DFT results

- O hopping along Si⁰-Si²⁺-CH2(for O) at a Si(110)/SiO2 interface, model H (entry 20: Si-Si 2.40 Å, Si-O-Si 129°) at +3.0% strain: PET-MAD (a learned potential) final-state energy relative to the initial state of the hop 2.62 eV, activation energy for migration 4.18 eV
- Sb for Ge in the film (site 20, with 7 Ti, 1 Ge and 1 Si as neighbours) at a contact of amorphous Ti0.50(Si,Ge)0.50 on Si0.5Ge0.5, wide sample 6: a tunnelling model on r²SCAN (VASP, relaxed, force limit: 0.01, spin orbit: False) log base 10 of the area-specific contact resistance in Ω cm² -8.84
- oxygen on Rh_ML/Ru(0001) exposed to 30 L O2 at 200 K: kinetic Monte Carlo on the mean of r²SCAN and BEEF-vdW oxygen surface coverage 0.35 ML
- oxygen on a monolayer of Al on Zn on Al(111) at -2.5% strain: HSE06 (our DFT code, free layers: 2, k points: 16, layers: 6) E_ad of O at 1/4 ML coverage -4.47 eV, adsorption energy of oxygen on increasing the coverage from 1/4 to 1/2 ML -4.49 eV, incremental adsorption energy of O from 1/2 to 1 ML coverage -4.86 eV, work function change at 1/4 ML 0.19 eV
- Si0.5Ge0.5 contacted by amorphous Ti0.50(Si,Ge)0.50 (sample 4) with P in place of Ge at site 4 of plane 4 (neighboring atoms: 3 Ge, 1 Si): a tunnelling model on r²SCAN (VASP, relaxed) log base 10 of the area-specific contact resistance in Ω cm² -9.40
- a (10-11) grain boundary in Ru with S for its tight atom: r²SCAN (our DFT code, relaxing) mean segregation energy ΔE_seg per point defect -1.33 eV, GB expansion e_GB 0.903 Å, specific resistance 0.8683 fΩ m²
- a Σ27(552) grain boundary in Mo with O in hole 2 and its roomy atom taken out and S for its tight atom: PET-MAD (a learned potential) mean segregation energy ΔE_seg per point defect -2.00 eV, GB expansion e_GB 1.10 Å
- Cu Σ11(113) GB (2× supercell) with S substituted at its most open site and a vacancy at its most compressed site: LDA (SIESTA, on a learned potential's structure, single-ζ) specific resistance 0.9329 fΩ m²
- phosphorus jump along the 152° Si²⁺–O–Si³⁺ linkage (no. 24) in SiO2/Si(001) interface model B: PET-MAD (a learned potential) formation energy with the atom's chemical potential taken in crystalline Si 3.62 eV, final-state energy relative to the initial state of the hop 0.241 eV, activation energy for migration 0.685 eV
- Σ5(310) grain boundary in Co, second form, with H in hole 1 and Si in hole 2 and Si in hole 3 and F for its roomy atom: DFT-r2SCAN mean segregation energy ΔE_seg per point defect -0.715 eV, grain boundary energy -0.617 J/m2, GB expansion e_GB 2.32 Å, specific resistance 1.863 fΩ m²
- a Σ3(111) grain boundary in Ir with O in hole 2: LDA (SIESTA, on a learned potential's structure, basis: double-ζ polarised, mesh ang: 56, transmission mesh ang: 130) specific resistance 0.6189 fΩ m²
- the insertion of SiH(OH) into H3Si-OSiH3: MP2 (PySCF, basis: jun-cc-pV(Q+d)Z) insertion barrier height -9.22 kJ mol⁻¹, energy of reaction -201.57 kJ mol⁻¹